Simulation summary

We ran r²SCAN on Ti3WN5 (space group Cmmm) and found that its magnetization M is 0.0 μB/atom.

We ran r²SCAN on monoclinic As1 Ga1 O48 Si22 (space group No. 5) and found that its magnetization M is 0.0 μB/atom.

We ran r²SCAN on monoclinic Hf3 O8 Sn2 (space group No. 7) and found that its magnetization M is 0.0 μB/atom.

When tetragonal Bi1 Lu1 O4 (space group No. 125) is calculated with HSE06+D3, the magnetization M is 0.0 μB/atom.

We ran r²SCAN on tetragonal Mo3 Re1 Si8 (space group No. 123) and found that its magnetization M is 0.0 μB/atom.

When ThPt3 (space group Cmcm) is calculated with r²SCAN, the magnetization M is 0.0 μB/atom.

When monoclinic N21 Na2 Sb6 Sc24 (space group No. 12) is calculated with r²SCAN, the magnetization M is 0.0 μB/atom.

When orthorhombic F1 H1 O1 Zn1 (space group No. 36) is calculated with r²SCAN, the magnetization M is 0.0 μB/atom.

When Bi2GeO4(SO4) (space group I-4) is calculated with HSE, the magnetization M is 0.0 μB/atom.

When monoclinic Cs5 Cu1 Se12 Y6 (space group No. 11) is calculated with r2SCAN+rVV10, the magnetization M is 0.0 μB/atom.

When monoclinic BaB2C5H2 (space group No. 12) is calculated with r²SCAN, the magnetization M is 0.0 μB/atom.

We ran r²SCAN on Ti2NbPt6 (space group Immm) and found that its magnetization M is 0.0 μB/atom.

When D022 NbPd3 (space group I4/mmm) is calculated with r2SCAN+rVV10, the magnetization M is 0.0 μB/atom.

We ran r²SCAN on hexagonal Ag1 S14 Ta7 (space group No. 176) and found that its magnetization M is 0.0 μB/atom.

When triclinic F12 Hf1 Sn3 (space group No. 2) is calculated with r²SCAN, the magnetization M is 0.0 μB/atom.

We ran r²SCAN on orthorhombic Al2 O3 (space group No. 60) and found that its magnetization M is 0.0 μB/atom.